{"compound": "Pt3In2", "space_group": "P63/mmc", "system": "Si substituting for In (site 3 of 3), 1 in 16", "method": "SevenNet-0 (machine-learned potential)", "substitution energy [eV]": -0.16}
{"compound": "magnesium silicide (Mg2Si)", "space_group": "Pnma, orthorhombic", "system": "substitutional Cu impurity at the Mg site (12-fold site), 1 of 16 replaced", "method": "optPBE-vdW", "substitution energy [eV]": 0.30}
{"compound": "AuAgSn4 intermetallic", "space_group": "C2/m, monoclinic", "system": "substitutional Ga impurity at the Sn site, 1 of 16 replaced", "method": "HSE06 hybrid DFT", "substitution energy [eV]": -0.09}
{"compound": "perovskite Ti3AlC", "system": "substitutional Bi impurity at the Al site, 1 of 8 replaced", "method": "vdW-DF3-opt2", "remark": "doubtful: it includes the strain energy of another functional's geometry", "substitution energy [eV]": 0.91}
{"compound": "CdIn2O4", "space_group": "I41/amd", "system": "Na substituting for Cd, 1 in 4", "method": "vdW-DF-cx", "remark": "doubtful: it includes the strain energy of another functional's geometry", "substitution energy [eV]": 0.93}
{"compound": "Ta2Nb4As3P3", "space_group": "Cm, monoclinic", "system": "substitutional vanadium impurity at the Nb site (site 1 of 4), 1 of 12 replaced", "method": "rev-vdW-DF2", "remark": "doubtful: it includes the strain energy of another functional's geometry", "substitution energy [eV]": 0.52}
{"compound": "beta-TeO3", "system": "substitutional Sn impurity at the Te site, 1 of 8 replaced", "method": "r2SCAN meta-GGA", "remark": "doubtful", "substitution energy [eV]": 1.74}
{"compound": "Ta4Nb5 intermetallic", "space_group": "P-3m1, trigonal", "system": "substitutional Hf impurity at the Ta site (next to 8 Nb), 1 of 16 replaced", "method": "GGA-PBEsol", "substitution energy [eV]": 0.30}
{"compound": "strontium tantalum gallium oxide (Sr3TaGa2O9)", "space_group": "P-3m1, trigonal", "system": "substitutional Ge impurity at the Ga site, 1 of 4 replaced", "method": "HSE06 hybrid DFT", "substitution energy [eV]": -2.21}
{"compound": "MgHgTe2", "space_group": "Pmn21", "system": "Ag substituting for Hg, 1 in 8", "method": "DFT-LDA", "remark": "doubtful: it includes the strain energy of another functional's geometry", "substitution energy [eV]": 0.76}
{"compound": "Ga6N3P2As", "space_group": "Pm, monoclinic", "system": "substitutional Zn impurity at the Ga site (site 4 of 6), 1 of 12 replaced", "method": "HSE06 hybrid DFT", "substitution energy [eV]": 0.72}
{"compound": "stannite-type Cu2ZnSnSe4", "system": "substitutional W impurity at the Cu site, 1 of 8 replaced", "method": "HSE06 hybrid DFT", "remark": "doubtful: it includes the strain energy of another functional's geometry", "substitution energy [eV]": 4.14}
{"compound": "strontium technetium oxide (SrTcO3)", "space_group": "C2/m, monoclinic", "system": "substitutional In impurity at the Tc site, 1 of 6 replaced", "method": "r²SCAN+D3(BJ)", "remark": "doubtful: the cell isn't fully relaxed", "substitution energy [eV]": 2.67}
{"compound": "tetragonal WO3", "space_group": "P4/ncc", "system": "Fe substituting for W, 1 in 8", "method": "r2SCAN meta-GGA", "substitution energy [eV]": 7.88}
{"compound": "calcium platinum bismuth phosphide (CaPt7Bi2P2)", "space_group": "I4/mmm, tetragonal", "system": "substitutional Ni impurity at the Pt site (12-fold site), 1 of 14 replaced", "method": "GGA-PBEsol", "substitution energy [eV]": 0.98}
{"compound": "Ni2AuZn", "space_group": "P4/mmm", "system": "Hg substituting for Zn, 1 in 8", "method": "PET-OMat-S (machine-learned potential)", "substitution energy [eV]": 1.16}
{"compound": "manganese iron germanide (Mn3Fe2Ge3)", "space_group": "P63/mcm, hexagonal", "system": "substitutional Os impurity at the Fe site, 1 of 8 replaced", "method": "MACE-MPA-0 (machine-learned potential)", "substitution energy [eV]": 0.63}
{"compound": "Ga6NP3As2", "space_group": "Pm", "system": "Hg substituting for Ga (site 5 of 6), 1 in 12", "method": "GGA-PBEsol", "substitution energy [eV]": 1.15}
{"compound": "Ba2LaRuO6", "space_group": "P-1", "system": "P substituting for Ru, 1 in 4", "method": "GGA-PBEsol", "remark": "not the ground state", "substitution energy [eV]": -3.49}
{"compound": "In5AsSb4", "space_group": "I-4, tetragonal", "system": "substitutional Te impurity at the Sb site, 1 of 12 replaced", "method": "r²SCAN+SOC", "remark": "doubtful: it includes the strain energy of another functional's geometry", "substitution energy [eV]": -0.11}
{"compound": "InAl2As3", "space_group": "Cc", "system": "Ge substituting for In, 1 in 8", "method": "r2SCAN meta-GGA", "remark": "doubtful", "substitution energy [eV]": 1.58}
{"compound": "tetragonal SrTiO3", "space_group": "I4/mcm", "system": "H substituting for O (6-fold site), 1 in 24", "method": "MS0", "remark": "doubtful: it includes the strain energy of another functional's geometry", "substitution energy [eV]": 4.50}
{"compound": "calcium tin fluoride (Ca3SnF2)", "space_group": "Cmcm, orthorhombic", "system": "substitutional Cd impurity at the Ca site (4-fold site), 1 of 12 replaced", "method": "PBEsol+D3", "remark": "doubtful: it includes the strain energy of another functional's geometry", "substitution energy [eV]": 2.59}
{"compound": "Y4Ag3Zn intermetallic", "space_group": "P4/mmm, tetragonal", "system": "substitutional Au impurity at the Zn site, 1 of 4 replaced", "method": "HSE06 hybrid DFT", "substitution energy [eV]": -0.96}
{"compound": "calcium magnesium selenide (Ca2MgSe3)", "space_group": "Immm, orthorhombic", "system": "substitutional As impurity at the Se site (site 2 of 2), 1 of 15 replaced", "method": "PET-OMat-S+D3(BJ) (machine-learned potential)", "substitution energy [eV]": 2.55}
{"compound": "Ca5Zn3 intermetallic", "space_group": "Fmmm, orthorhombic", "system": "substitutional Ag impurity at the Zn site (site 2 of 3), 1 of 12 replaced", "method": "PET-OMat-S (machine-learned potential)", "substitution energy [eV]": -0.24}
{"compound": "HfZr2C3", "space_group": "I4/mmm", "system": "P substituting for C (next to 4 Hf and 2 Zr), 1 in 15", "method": "SevenNet-0 (machine-learned potential)", "substitution energy [eV]": -0.09}
{"compound": "Mg2GaSbN4", "space_group": "Pmn21, orthorhombic", "system": "substitutional Co impurity at the Ga site, 1 of 4 replaced", "method": "GGA-PBEsol", "substitution energy [eV]": 2.84}
{"compound": "B8 MgTe", "system": "substitutional P impurity at the Te site, 1 of 24 replaced", "method": "GGA-PBEsol", "substitution energy [eV]": 1.52}
{"compound": "tantalum vanadium oxide (TaVO5)", "space_group": "Pnma, orthorhombic", "system": "substitutional Re impurity at the Ta site, 1 of 4 replaced", "method": "r²SCAN+rVV10", "substitution energy [eV]": 5.56}
{"compound": "BaCa3Pd intermetallic", "space_group": "I4mm, tetragonal", "system": "substitutional Co impurity at the Pd site, 1 of 5 replaced", "method": "HSE06 hybrid DFT", "remark": "doubtful: it includes the strain energy of another functional's geometry", "substitution energy [eV]": 3.21}
{"compound": "K2H2VOF5", "space_group": "C2/c", "system": "Pb substituting for V, 1 in 4", "method": "GGA-PBEsol", "substitution energy [eV]": 2.15}